Computed values

BaNiSi [P4/nmm] by r2SCAN+rVV10 => plasma frequency 3.73 eV, rms electron group velocity at EF 5.35 ×10⁵ m/s, ρ0λ product 19.3 ×10⁻¹⁶ Ω m², lowest plasma frequency ωp 1.83 eV, maximum plasma frequency 4.39 eV, resistivity–mean free path product along the best axis 14.2 ×10⁻¹⁶ Ω m²
BaCu2CrS4 [I222, No. 23] by r²SCAN => effective mass of holes in the b direction 0.68 mₑ, c-axis hole effective mass 0.80 mₑ, effective mass of holes in the a direction 1.7 mₑ
Na2Cu2Zr3S8 [C2/m, No. 12] by HSE06 => calculated E_gap 1.59 eV
MgCu2As2 [I4/mmm] by r²SCAN => average Bader volume of Mg 7.0 Å3, average Bader volume of Cu 13.1 Å3, average Bader volume of As 25.5 Å3
CaPtAl9 [P63/mmc, No. 194] by r²SCAN => average Ca Bader charge 1.38 e, average Pt Bader charge -4.78 e, average Al Bader charge 0.38 e
Ti3Pt2Ga [P4/mmm, No. 123] by r²SCAN => maximum sphere-projected spin moment 0.74 Bohr magnetons
YPS [Pnma, No. 62] by r²SCAN => magnitude of the S quadrupole coupling constant 3.14 MHz, highest S NQR frequency 1.57 MHz
Sr10Nb5O14N5 [C2/m, No. 12] by r²SCAN => mean atomic volume 15.1 Å^3/atom